First-principles data

Task: estimate the DFT (r2SCAN) result for AcNiSn (I4_1md).
Answer: enthalpy of formation -0.58 eV/atom